Calculated properties

HSEsol predicts that ordered Mg0.75Cd0.25S in Cmmm has a calculated band gap of 2.53 eV. DSH predicts that Mg2CaS3 in C2/m has a calculated band gap of 4.56 eV. hybrid DFT (HSE06) gives CSi3 in P-6m2 (+1.5% biaxial strain in the (0001) plane) a calculated band gap of 0.00 eV. HSE06+D3(BJ) predicts that Sn3TiS3Se5 in P3m1 (+0.8% strain applied along the [1-100] axis) (remark: doubtful: the cells may differ in a second way, such as a distortion that only some of them made, so their differences needn't come from the stated change) has a calculated band gap of 1.02 eV. HISS gives GaAuLa in Imm2 a calculated band gap of 0.00 eV. hybrid DFT (HSE06) predicts that Mg2BN2Cl in C2/c has a calculated band gap of 4.78 eV. hybrid DFT (HSE06) predicts that In2Au2Y in I4/mmm has a calculated band gap of 0.00 eV. hybrid DFT (HSE06) gives PbCa4TeSe4 in I4/m a calculated band gap of 2.20 eV. CAM-B3LYP predicts that Rb2ZrCl6 (rubidium hexachlorozirconate) in P-3m1 has a calculated band gap of 7.95 eV. DFT (LDA) gives LiZrRuAs in F-43m a calculated band gap of 0.74 eV. hybrid DFT (HSE06) gives MoSiGe in P3212 a calculated band gap of 0.52 eV. DFT (r2SCAN) gives NbB4 in Immm (keeping the CrB4 lattice) a calculated band gap of 0.00 eV.